First-principles data

hydroxylated monoclinic ZrO$_2$($\bar{1}$11) surface (4.5 bridging OH/nm²), surface Zr atom (bonded to 7 O, and to N of the adsorbate; 1.1 Å below the adsorbate-free surface's top heavy atom) beside the adsorbed product of the step O-H* + O-Hf(C5H5)(NMe2)2* → (O)2Hf(C5H5)(NMe2)* + HNMe2 (earlier: HfCp(NMe2)3 binds at O-H and loses NMe2 as HNMe2), adsorbed at an areal density of 0.75/nm² by r2SCAN on r2SCAN+rVV10 geometries (remark: the product may have lower forms) -> ground-state QTAIM charge of Zr 2.67 e, Bader charge of Zr with the core hole (hole charge included) 2.67 e
dried amorphous SiO2, with strained, exposed Si and 1.4 free OH per nm², Zr atom (in C9H17N2Zr; bonded to 2 N and 5 C, and to O of the surface) of reacted ZrCp(NMe2)3 (split into C9H17N2Zr (on O) and C2H6N (on Si)), coverage 0.69 per nm² by r2SCAN on r2SCAN+rVV10 geometries (remark: one small patch, and a learned potential made the glass; the surface is metastable, as it has a lower form; other products may be lower) -> ground-state QTAIM charge of Zr 2.33 e, Bader charge of Zr with the core hole (hole charge included) 2.24 e, Bader electron gain ΔN of the adsorbate in response to core ionization (overestimates the transferred charge) 0.18